Computed values

monoclinic GaBiTa<sub>2</sub>O<sub>8</sub> [Cm, #8]; DFT-HSE06; mean atomic volume: 12.5 Å³ per atom